First-principles data

Q: What does DFT-HSE06 give for tetragonal In<sub>4</sub>NP<sub>2</sub>As in I-42m (remark: doubtful: it includes the strain energy of another functional's geometry)?
A: The total energy minus that of the Pmm2 configuration in which 29% of pairs are unlike is -24.43 meV/atom.